Computed values

ruthenium silicide RuSi (Pm-3m, No. 221), (100) cleavage, interlayer spacing 1.46 Å at the cut, Ru termination on one face and Si on the other | r²SCAN+rVV10 on r²SCAN geometries (remark: not checked against measurements; r2SCAN probably overstates the clean faces' magnetism) | relaxed work of separation W_sep in the 1×1 surface cell (both surfaces combined): 6.80 J/m2 | unrelaxed work of separation (both surfaces combined): 7.35 J/m2 | critical stress σc for rigid cleavage, estimated at the r²SCAN peak-stress opening: 44.1 GPa
Si–O bond-breaking reaction of water with Si(OH)3-OSiH3 (a cluster mimicking SiO2) promoted by aqueous ethane-1,2-diamine, 3 additional explicit waters, etchant concentration 1 mol/L, associative mechanism, alternative to the lowest-energy path located | LC-ωPBE-D3(BJ)/SMD//B3LYP-D4 (remark: this method missed its lab check) | ΔG‡ at 25 °C (maximum rise in G from the reactants or any prior minimum): 53.8 kJ/mol
Si0.5Ge0.5(100)-(2×1), with one H on each dimer atom, etch step (*Si)2GeF2 + HF(g) + H2O(g) → (*Si)GeF3 + *SiH + H2O(g) (HF breaking the Ge-Si back bond, with H2O as the proton's relay; once the site has reacted with 1 HF), at a site where one Ge atom starts bonded to F at 1.74, F at 1.76, Si at 2.39, Si at 2.39 Å, 1.22 nm² cell | transition-state theory on ωB97M-V//r²SCAN+rVV10 with a CCSD(T) cluster correction (remark: r2SCAN+rVV10 missed its lab check on barriers; a lower path may exist; one random arrangement of the alloy) | log10 of the kinetic constant in s⁻¹ for the adsorbed molecule passing over the barrier at 25 °C: -24.9 | log10 of the kinetic constant in s⁻¹ for the adsorbed molecule passing over the barrier at 250 °C: -9.1 | log10 of the kinetic constant in s⁻¹ for the adsorbed molecule passing over the barrier at 600 °C: -0.7
gaseous FeI(CO)4, name: tetracarbonyliodoiron | binary-encounter-Bethe (BEB) theory on Hartree-Fock orbitals with an ωB97M-V threshold (remark: not checked against measurements; Hartree-Fock's electronic state may differ from DFT's) | Maxwellian electron-impact ionization rate coefficient at Te = 2 eV: 6.5e-16 m³/s | Maxwellian electron-impact ionization rate coefficient at Te = 3 eV: 4.3e-15 m³/s | Maxwellian electron-impact ionization rate coefficient at Te = 5 eV: 2.4e-14 m³/s | Maxwellian electron-impact ionization rate coefficient at Te = 10 eV: 1.1e-13 m³/s
Ga2O3 (amorphous), O atom (bonded to 3 Ga; 3.30 Å from the defect) at an O vacancy holding two H (charge +2; as one H on metal and a hydroxyl; the missing O was bonded to 4 Ga; nearest metals Ga at 1.8 Å, Ga at 2.1 Å, Ga at 2.2 Å, Ga at 2.4 Å and Ga at 3.3 Å) | r²SCAN (remark: not checked against measurements; a learned potential made the glass; without the cell's charged background, about 0.2 eV higher per unit of positive charge; with the core hole its sign may differ) | initial-state O 1s core-level binding energy shift relative to the O average in the defect-free film: 0.16 eV | defect-induced initial-state shift in the O 1s binding energy of the same atom: 0.44 eV
reaction Ru(EtCp)(dmpd)* → Ru(EtCp)* + dmpd* on Ru(0001), dmpd: 2,4-dimethylpentadienyl | harmonic transition-state theory on RPBE//rev-vdW-DF2 (remark: only an estimate, as no saddle converged) | log₁₀(k_−1/s⁻¹), reverse step, per site with θ = 1 for each reacting adsorbate, T = 300 °C: -13.2 | log10 γ at 300 °C, γ = reaction probability per gas-surface collision: -17.4
aqueous reaction of the HF2⁻ anion with Zn(OH)(H2O)2-OSn(OH)3 (a model cluster for oxides of In, Ga, Zn or Sn, including IGZO and ITO) that breaks the Zn-O bond, plus 3 explicit H2O, etchant conc. 1 M, route beginning with attachment of the incoming group to the metal | PBE0-D3(BJ)/SMD//B3LYP-D4 (remark: this method missed its lab check; the metal has fewer neighbors than in many solids, so may react far more easily than its film; the metal may hold too few waters; ωB97M-V's barriers on metals are below measured ones; forms with a further bridge, which can be much lower, were left out) | ΔG‡ at 25 °C (maximum rise in G from the reactants or any prior minimum): 38.9 kJ/mol | base-10 logarithm of the per-bond Eyring rate in s⁻¹ at 25 °C and an etchant concentration of 1 mol L⁻¹: 6.0
3C-SiC (F-43m, No. 216), hydrogen substitutional on carbon (H_C), N_defect = 1e20 cm^-3, charge state +3, free-carrier scattering omitted | r²SCAN + T-matrix and Boltzmann transport (remark: this method missed its lab check on dopants that give free carriers; the defect's scattering is probably a little low; rough, as an atom is too loosely held to be harmonic) | κph at T = 200 K: 234 W m⁻¹ K⁻¹ | κph at T = 400 K: 148 W m⁻¹ K⁻¹ | κph at T = 600 K: 110 W m⁻¹ K⁻¹
unimolecular gas-phase decomposition of FeBr(CO)2 to FeBr(CO) + CO | ωB97M-V//ωB97X-D3(BJ) (remark: not checked against measurements; a ground state's spin is unsure) | bond dissociation energy (BDE) at 0 K: 0.75 eV
beryllium oxide BeO (P63mc, No. 186), T2 (I3) stacking fault on (0001), periodic images 52 Å apart | HSE06 on r²SCAN geometries | calculated bandgap narrowing: 0.060 eV | valence band maximum relative to that of the perfect crystal: 0.020 eV | ΔEc relative to the perfect crystal (positive = higher in energy): -0.039 eV | calculated reference band gap, defect-free bulk: 9.564 eV
(213) twin plane boundary in C11b-phase WSi2 | r²SCAN (remark: not checked against measurements) | grain boundary formation energy: 1.107 J/m2 | excess volume per area, ΔV/A: 0.09 angstrom
reaction Ti(N(CH3)2)Cl2* → TiCl2* + N(CH3)2* on Si-terminated C54-TiSi2(111) | RPBE//rev-vdW-DF2 | activation energy from the adsorbed reactant: 0.46 eV
non-crystalline SiO2 with 4.1 surface OH groups per square nanometer, reaction Hacac → acac* + H* (by O-H scission, opening one of the surface's Si-O bonds; Hacac = acetylacetone (enol)), 1.45 nm² supercell, gas pressure 10 Pa | transition-state theory on HSE06-D3(BJ)//r²SCAN+rVV10 (remark: r2SCAN+rVV10 missed its lab check on sticking probabilities; one patch of a glass that a learned potential made; the slab has a lower form; with estimated vibrations) | Arrhenius activation energy referenced to the adsorbed state at 250 °C: 1.35 eV | log10 of the forward rate constant from the adsorbed state (s⁻¹) at 250 °C: -1.0 | log10 kr (reverse reaction, kr in s⁻¹) at 250 °C: 1.6 | log10 of the forward turnover frequency in s⁻¹ at 250 °C, neglecting the reverse reaction: -4.2
MoF5* dissociation to MoF4* + F* on B/Mo(110) with 23.2 B atoms/nm², simulation cell of 1.12 nm² in the surface plane | optB88-vdW//rev-vdW-DF2 (remark: this method puts whole depositions too far uphill; a ligand has nearly left the adsorbed molecule; an adsorbed state may be short-lived) | energy change of the surface reaction, each species adsorbed on its own: -1.25 eV
gaseous RhCp(PH3)⁺, cation of: (cyclopentadienyl)(phosphine)rhodium | ωB97M-V//ωB97X-D3(BJ) | multiplicity of the most stable spin state: 2
amorphous GaZnO_x (Ga/Zn = 1/2), O atom (bonded to 1 Ga and 2 Zn at 1.84 to 1.97 Å), no defects, quench #1 | r²SCAN with semicore states (remark: such values missed their lab check; a learned potential made the glass) | ¹⁷O quadrupole coupling C_Q (eQV_zz/h): 4.10 MHz